Calculations on ordered In<sub>0.5</sub>Al<sub>0.5</sub>Sb [Cmmm, orthorhombic] with DFT-HSE06 yield a computed band gap of 0.0 eV.

Calculations on CsZnInBr4Cl2 [C2] with B1WC yield a computed band gap of 4.2 eV.

Calculations on ordered CsHgBrI<sub>0.5</sub>Cl<sub>1.5</sub> [Pm, monoclinic] with PBEsol+D3(BJ) yield a computed band gap of 2.2 eV.

With MS1, we obtain for Pb2ZrTiO6 [Cm] (-4.5% biaxial strain in the (010) plane) a computed band gap of 2.4 eV.